[r2SCAN] CuPd2Cr (P4/mmm, #123): mean imaginary relative permittivity ε″ due to interband transitions in the 800–2500 nm range = 35.7, mean absorption cross section per unit volume of a small sphere in water at wavelengths from 700 to 1350 nm = 5.2 μm² per μm³, mean absorption cross section per unit volume of a small sphere in water at wavelengths from 400 to 700 nm = 18.7 μm² per μm³
[PBEsol] cobalt monoboride (Pnma, #62), wavelength: 633, thickness: 10: mean imaginary relative permittivity ε″ due to interband transitions in the 800–2500 nm range = 45.8
[r2SCAN] CrB-type scandium monosilicide (Cmcm, #63): mean imaginary relative permittivity ε″ due to interband transitions in the 800–2500 nm range = 19.2, mean absorption cross section per unit volume of a small sphere in water at wavelengths from 700 to 1350 nm = 7.7 μm² per μm³, mean absorption cross section per unit volume of a small sphere in water at wavelengths from 400 to 700 nm = 12.8 μm² per μm³
[r2SCAN] AlZnNi3Y (P2/m, #10): mean imaginary relative permittivity ε″ due to interband transitions in the 800–2500 nm range = 33.3, mean absorption cross section per unit volume of a small sphere in water at wavelengths from 700 to 1350 nm = 5.4 μm² per μm³, mean absorption cross section per unit volume of a small sphere in water at wavelengths from 400 to 700 nm = 22.8 μm² per μm³
[r2SCAN] Hf5Si4 (P4_12_12, #92): mean imaginary relative permittivity ε″ due to interband transitions in the 800–2500 nm range = 31.5, mean absorption cross section per unit volume of a small sphere in water at wavelengths from 700 to 1350 nm = 5.8 μm² per μm³, mean absorption cross section per unit volume of a small sphere in water at wavelengths from 400 to 700 nm = 13.2 μm² per μm³
[r2SCAN] Sc2LaS4 (Pnma, #62): mean imaginary relative permittivity ε″ due to interband transitions in the 800–2500 nm range = 6.2, mean absorption cross section per unit volume of a small sphere in water at wavelengths from 700 to 1350 nm = 11.8 μm² per μm³, mean absorption cross section per unit volume of a small sphere in water at wavelengths from 400 to 700 nm = 3.8 μm² per μm³